Computed values

| crystal | case | theory | remark | result |
|---|---|---|---|---|
| β-gallia | Cr on the Ga site, charge 0, spin 3/2, on the Ga site with 6 O at a mean 2.00 Å, about Cs symmetry, nucleus: Ga with 4 O at 1.83 to 1.86 Å, 3.3 Å from the atom with the most spin | HSE | the isotropic part lacks core polarization | principal ⁶⁹Ga hyperfine value (smallest in size) 8.08 MHz; principal ⁶⁹Ga hyperfine value (middle in size) 8.09 MHz; principal ⁶⁹Ga hyperfine value (largest in size) 10.4 MHz |
| indium monoantimonide-I | Zn on the In site, optimal growth conditions for doping, Zn at 0 eV and In at -0.29 eV on a chemical-potential scale where the pure elements are 0 | r2SCAN+rVV10 with HSE06 band edges + a hydrogenic model with r2SCAN's band mass | an unsure finite-size correction; not checked against measurements | formation energy with Fermi level at valence band top (charge 0) 0.42 eV |
| clean Ru(0001) surface | Cl atom (bonded to Mo, and to Ru of the surface; one of 2 alike) of intact adsorbed MoCl5, adsorption density 0.99 nm⁻² | r2SCAN ΔSCF on r2SCAN+rVV10 geometries | not checked against measurements | core-level Cl 2p3/2 binding-energy shift (relative to Cl bonded to H in gaseous HCl, after adding the adsorbate-free surface's work function) -3.70 eV; initial-state part of the Cl 2p3/2 shift (relative to Cl bonded to H in gaseous HCl, after adding the adsorbate-free surface's work function) 0.64 eV; final-state (screening) part of the Cl 2p3/2 shift (relative to Cl bonded to H in gaseous HCl, after adding the adsorbate-free surface's work function) -4.34 eV |
| dissociative ionization of gaseous Cd(OH) to Cd + OH⁺ + 2 e⁻ by electron impact | - | B2GP-PLYP-D3(BJ)//ωB97X-D3(BJ) | not checked against measurements | thermochemical threshold energy at 0 K 14.25 eV |
| amorphous-phase Si2N2O | one H2O molecule, deepest energy well in a single cell, centered 2.05 Å from the closest atom of the undisturbed matrix, with a closest contact of 1.91 Å between O and Si | PBE0-D3(BJ) on r2SCAN+rVV10 geometries | not checked against measurements; a learned potential made the glass; for the intact gas, which may also react with the glass | solution energy (from the free gas, negative if bound) -0.58 eV |
| gaseous ZrCl3(OPh) | name: trichloro(phenoxo)zirconium | B2GP-PLYP-D3(BJ)//ωB97X-D3(BJ) | not checked against measurements | vertical ionization energy 9.01 eV; adiabatic ionization energy 8.58 eV; vertical electron affinity 0.44 eV; adiabatic electron affinity 1.22 eV; anion vertical detachment energy 2.07 eV |
| polar orthorhombic (Pca21) Hf0.5Zr0.5O2 with Ba on 3.12% of the cation sites and compensating vacancies on 1.56% of the O sites | stress-free, one quasi-random Zr16Hf15BaO63 cell | GGA-PBEsol | not checked against measurements | mean optical permittivity 5.31 |
| gas-phase reaction MoO2(Me-amd)2 → MoO2(Me-amd) + Me-amd | Me-amd: N,N'-dimethylacetamidinato | a collision-limit estimate on PBE0-D3(BJ) | not checked against measurements | log10 of an upper bound on the high-pressure rate constant in s⁻¹ (200 °C) -8.2; log10 of an upper bound on the high-pressure rate constant in s⁻¹ (300 °C) -3.1; log10 of an upper bound on the high-pressure rate constant in s⁻¹ (400 °C) 0.4 |
| gaseous SO2F2⁻ | doublet, anion of: sulfuryl fluoride | ωB97X-D3(BJ) | - | zero-point energy 0.323 eV; lowest harmonic wavenumber 195 cm-1; highest harmonic wavenumber 1329 cm-1 |
| gaseous [V(SMe)4]2 | - | PBE0-D3(BJ) | a ground state's spin is unsure | shortest V-S distance (centre to ligand) 2.229 Å; longest V-S distance (centre to ligand) 2.648 Å; intrinsic atomic orbital charge on the central V 0.87 e; Bader charge on the central V 1.60 e; distance between the two central atoms 3.099 Å |
| reaction Ti(N(CH3)2)4(g) + Al(CH3)3(g) → TiAl(s) + 4 HCN(g) + 1/2 H2(g) + 7 CH4(g) | - | CCSD(T) with measured sublimation enthalpies and rev-vdW-DF2's formation energy of the solid | - | reaction enthalpy at 298 K 2.39 eV |
| clean AlN(10-10) surface | surface Al atom (bonded to 3 N, and to O of the adsorbate; 0.1 Å above the adsorbate-free surface's top heavy atom) beside intact adsorbed CO2, adsorption density 1.08 nm⁻² | r2SCAN+rVV10 | - | shortest bond length Al-N 1.81 Å; longest bond length Al-N 1.90 Å; bond length Al-O (to the adsorbate) 2.04 Å |